At the HSE06-D3(BJ)//r2SCAN+rVV10 level, the reaction Si-H* + SiH3Me → Si-SiH2Me* + H2 (ligand exchange on a hydrogen-ended surface) on Si(100)-(2×1), with one H on each dimer atom (1.18 nm² cell) (remark: its k-points omit Γ, so the gap may be too wide) shows a lowest unoccupied energy level of the product slab with respect to vacuum, without any gaseous by-product of -3.23 eV.
At the HSE06-D3(BJ)//r2SCAN+rVV10 level, the reaction O-GaEt2* + H2O2 → O-GaEt(OOH)* + C2H6 (co-reactant's ligand exchange; following O-H* + GaEt3 → O-GaEt2* + C2H6; the grafted Ga is bonded to one O and one OH of the surface) on α-cristobalite SiO2(101) with 4.9 single silanols per nm² (1.63 nm² cell) shows a lowest unoccupied energy level of the product slab with respect to vacuum, without any gaseous by-product of -1.54 eV.
At the HSE06-D3(BJ)//r2SCAN+rVV10 level, the reaction N-Ta(NtBu)(NEt2)2* + N2H4 → N-Ta(NtBu)(NEt2)(NHNH2)* + HNEt2 (co-reactant's ligand exchange; following N-H* + Ta(NtBu)(NEt2)3 → N-Ta(NtBu)(NEt2)2* + HNEt2; the grafted Ta is bonded to one NH of the surface) on β-Si3N4(0001) terminated with 6.0 NH2 and 6.0 NH groups per nm² (simulation cell of area 1.50 nm²) shows a lowest unoccupied energy level of the product slab with respect to vacuum, without any gaseous by-product of -0.88 eV.